Computed values

At the r2SCAN+rVV10 level, CsZnAmTe3 [Cmcm] shows a Zn quadrupolar coupling constant CQ (absolute value) of 7.88 MHz and a Zn NQR frequency ν_NQR (highest line) of 2.32 MHz. According to r2SCAN meta-GGA, La3NiPt2ZnSn2 [Amm2] has a resistivity × MFP, worst axis of 26.5 ×10⁻¹⁶ Ω m². According to r2SCAN+U+rVV10, the vanadium chloride VCl4 [P-1] (remark: Some of its fitted couplings may be false, so none of these values can be relied on) has a MFA critical temperature Tc of 8.2 K, a paramagnetic Curie temperature θp of 8.0 K and an energy span of the magnon dispersion of 8.2 meV. At the r2SCAN meta-GGA level, the Mg-Co-Cu compound Mg2Co3Cu [R-3m] shows a DOS at the Fermi level of 0.66 per eV per atom.